DFT results

InAu2Sb (R-3m) by r2SCAN+rVV10 => near-Fermi-level density of states (DOS, window half-width ≈ 0.2 eV) 0.424 states/eV per atom, Fermi velocity averaged over the Fermi surface 11.34 10⁵ m/s
trigonal CaLaAl2Si2 (P-3m1, no. 164) by HSE => near-Fermi-level density of states (DOS, window half-width ≈ 0.2 eV) 0.390 states/eV per atom, VRH shear modulus G 50.16 GPa, Young's modulus (Voigt–Reuss–Hill average) 120.5 GPa, second-order elastic constant C11 171.3 GPa, second-order elastic constant C12 50.68 GPa, second-order elastic constant C13 35.68 GPa
orthorhombic Sr2Zn4GaSnGe2 (Amm2, no. 38) by PBEsol+D3(BJ) => near-Fermi-level density of states (DOS, window half-width ≈ 0.2 eV) 0.213 states/eV per atom
tetragonal CoPdCu2N (P4/mmm, no. 123), under biaxial strain of -3% in the (001) plane by SCAN+rVV10 (remark: doubtful) => near-Fermi-level density of states (DOS, window half-width ≈ 0.2 eV) 0.640 states/eV per atom, ΔE vs. the undeformed cell 26.06 meV/atom
trigonal IrRh5Ni3 (P31m, no. 157) by HSE => near-Fermi-level density of states (DOS, window half-width ≈ 0.2 eV) 0.462 states/eV per atom, spin polarisation in the vicinity of the Fermi level 28.15 %, maximum spin magnetic moment on a single atom 1.322 μB
Ti2Sn (I4/mmm), +3.6% shear strain between [001] and [100] by rev-vdW-DF2 => near-Fermi-level density of states (DOS, window half-width ≈ 0.2 eV) 1.178 states/eV per atom, Fermi velocity averaged over the Fermi surface 1.933 10⁵ m/s, ΔE vs. the undeformed cell 6.402 meV/atom, τ_shear 3.011 GPa
SbO2At (Cmcm), +1% biaxial strain in the (001) plane by HSE06+D3(BJ) (remark: doubtful) => near-Fermi-level density of states (DOS, window half-width ≈ 0.2 eV) 0.170 states/eV per atom
cubic Cu7Ge (Fm-3m, no. 225) by r²SCAN => near-Fermi-level density of states (DOS, window half-width ≈ 0.2 eV) 0.255 states/eV per atom